- Au3Sc2La (space group P4/mmm, #123): DFT-r2SCAN D(E_F) with spin-orbit interaction 0.65 per eV per atom
- Ga2HgCsI8 (space group P-3, #147): r2SCAN+rVV10 in-plane (ab) hole effective mass 2.4 m_e, c-axis hole effective mass 7.0 m_e
- SnCuPdNi (space group I-4m2, #119): DFT-r2SCAN CIE L* 78, a* 1, CIELAB b* (+ yellow, − blue) 1, metric chroma C*_ab 2
- AuRuZr2 (space group P4/mmm, #123): DFT-r2SCAN optical reflectivity R at 450 nm 43 %, optical reflectivity R at 550 nm 48 %, optical reflectivity R at 633 nm 54 %, optical reflectivity R at 650 nm 55 %
- TiPb15O17 (space group Pmm2, #25): r2SCAN+rVV10 6s-projected electron count per Pb site in the occupied bands 1.7, barycentre of the filled part of the Pb 6s band referenced to the valence band edge E_v -6.42 eV, 6p-projected electron count per Pb site in the occupied bands 1.2, barycentre of the filled part of the Pb 6p band referenced to the valence band edge E_v -3.07 eV, 3d-projected electron count per Ti site in the occupied bands 2.0, barycentre of the filled part of the Ti 3d band referenced to the valence band edge E_v -3.60 eV
- In3Ag2NiMg3 (space group P-62m, #189): DFT-r2SCAN Ni–In nearest-neighbor distance 2.65 Å, Ag–In nearest-neighbor distance 2.88 Å, Mg–Ag nearest-neighbor distance 2.93 Å
- AgSbO3 (space group C2/m, #12): DFT-r2SCAN 4d-projected electron count per Ag site in the occupied bands 9.9, barycentre of the filled part of the Ag 4d band referenced to the valence band edge E_v -1.68 eV, 5s-projected electron count per Sb site in the occupied bands 0.7, barycentre of the filled part of the Sb 5s band referenced to the valence band edge E_v -9.05 eV, 5p-projected electron count per Sb site in the occupied bands 1.1, barycentre of the filled part of the Sb 5p band referenced to the valence band edge E_v -5.65 eV
- LaPt3Ge (space group I4mm): DFT-r2SCAN density of electronic states at ε_F 0.52 per eV per atom
- ZrSiTe4 (space group Cmc21, #36): r2SCAN+rVV10 elastic stiffness constant C11 94.1 GPa, elastic stiffness constant C12 13.8 GPa, elastic stiffness constant C13 14.3 GPa, elastic stiffness constant C22 32.0 GPa, elastic stiffness constant C23 16.2 GPa, elastic stiffness constant C33 80.1 GPa
- In2Cu4MnMg (space group P4/mmm, #123): DFT-r2SCAN 3d-projected electron count per Mn site in the occupied bands 5.6, occupied Mn 3d band center relative to the Fermi level -3.34 eV, 3d-projected electron count per Cu site in the occupied bands 9.8, occupied Cu 3d band center relative to the Fermi level -3.46 eV, 5s-projected electron count per In site in the occupied bands 1.4, occupied In 5s band center relative to the Fermi level -6.57 eV
- CrAgF4 (space group Pmna, #53): r2SCAN+U energy separation to the next valence band of the same spin 0.00 eV
- Al2IrRhFe2Zr2 (space group P-4m2, #115): DFT-r2SCAN mean Bader effective charge Q_B of Zr 1.60 e, mean Bader effective charge Q_B of Fe -0.75 e, mean Bader effective charge Q_B of Rh -2.16 e, mean Bader effective charge Q_B of Ir -2.80 e, mean Bader effective charge Q_B of Al 1.62 e
- La8Sb3AsTe4 (space group R-3m, #166): r2SCAN+rVV10 occupied Sb 5p band center relative to the Fermi level -2.43 eV, 4s-projected electron count per As site in the occupied bands 1.5, occupied As 4s band center relative to the Fermi level -10.60 eV, 4p-projected electron count per As site in the occupied bands 3.8, occupied As 4p band center relative to the Fermi level -2.62 eV, 5s-projected electron count per Te site in the occupied bands 1.6
- CoLaP (space group P63/mmc, #194): DFT-r2SCAN imaginary dielectric function ε_2 (interband only) at 3 eV 8.4, imaginary dielectric function ε_2 (interband only) at 5 eV 6.8
- Ag2GeTeS2 (space group Imm2): r2SCAN+rVV10 energy separation ΔE to the next valence band 0.33 eV
- SnGeSe2 (space group R3m, #160): r2SCAN+rVV10 4p-projected electron count per Se site in the occupied bands 4.4, barycentre of the filled part of the Se 4p band referenced to the valence band edge E_v -3.75 eV
- Sn3Pt12Fe (space group P4/mmm, #123): DFT-r2SCAN density of electronic states at ε_F 0.37 per eV per atom
- SnZrTe4 (space group Cmc21, #36): r2SCAN with spin–orbit coupling VB spin splitting 73 meV, linear-in-k valence-band spin-splitting parameter 0.85 eV Å, spin splitting of the conduction band 4 meV
- WO9S2 (space group P21/c, #14): r2SCAN with spin–orbit coupling VB spin splitting 0.00 meV, linear-in-k valence-band spin-splitting parameter 0.00 eV Å, spin splitting of the conduction band 0.00 meV, coefficient α of the linear-in-k spin splitting in the conduction band 0.00 eV Å
- SnPtCu2 (space group Pmmn, #59): DFT-r2SCAN imaginary dielectric function ε_2 (interband only) at 0.5 eV 63, imaginary dielectric function ε_2 (interband only) at 0.75 eV 33, imaginary dielectric function ε_2 (interband only) at 1 eV 21, imaginary dielectric function ε_2 (interband only) at 1.25 eV 13, imaginary dielectric function ε_2 (interband only) at 1.5 eV 11, imaginary dielectric function ε_2 (interband only) at 2 eV 12
- TiVSb (space group Pmmn): DFT-r2SCAN D(E_F) with spin-orbit interaction 0.41 per eV per atom
- NH4RbSO4 (space group Pnma, #62): r2SCAN shifted to the HSE06 gap n(0) 1.54, ion-clamped dielectric constant 2.37, optical constant n at 589 nm 1.55, long-wavelength Δn 0.016, birefringence (λ = 589 nm) 0.017, Abbe's number 84
- Ti3IrO (space group Cmcm): DFT-r2SCAN theoretical E_gap with SO coupling 0.00 eV
- AlAgO2 (space group R3m, #160): r2SCAN shifted to the HSE06 gap E_onset (direct absorption, α = 1/μm) 3.24 eV, theoretical onset energy in excess of the band gap E_g 0.69 eV, E_onset (direct absorption, α = 10/μm) 4.06 eV, absorption coefficient at 589 nm from direct transitions 0.00 per μm, theoretical maximum power conversion efficiency of a 0.5 μm thick solar cell from direct absorption 1.8 %
- SrSc2Pt3 (space group P4/mmm): DFT-r2SCAN average QTAIM atomic volume of Sr 17.9 Å3, average QTAIM atomic volume of Sc 10.0 Å3, average QTAIM atomic volume of Pt 27.0 Å3
- CuRu3Hf4 (space group Pmmm, #47): DFT-r2SCAN average QTAIM atomic volume of Hf 13.4 Å3, average QTAIM atomic volume of Ru 21.5 Å3, average QTAIM atomic volume of Cu 16.9 Å3
- AlRh5Sc6 (space group Immm, #71): DFT-r2SCAN real part of the dielectric function at 633 nm -3.6, ε″(633 nm) 8.7
- Pt2Ca8Sb (space group C2/m, #12): DFT-r2SCAN average volume per atom 30.6 A^3/atom
- AgCoLa3 (space group C2/m, #12): DFT-r2SCAN worst-axis ρ_0λ 37.8 ×10⁻¹⁶ Ω m²
- Sr2TlNaCl6 (space group R3, #146): DFT-HSE06 theoretical direct band gap 5.31 eV, theoretical E_gap with SO coupling 5.06 eV, theoretical smallest same-k valence-to-conduction gap with SOC 5.06 eV
- Pt6ScY (space group P4/mmm, #123): DFT-r2SCAN optical reflectivity R at 450 nm 64 %, optical reflectivity R at 550 nm 61 %, optical reflectivity R at 633 nm 53 %, optical reflectivity R at 650 nm 52 %
- Cd5TeSe4 (space group P3m1): r2SCAN+rVV10 energy separation ΔE to the next valence band 0.00 eV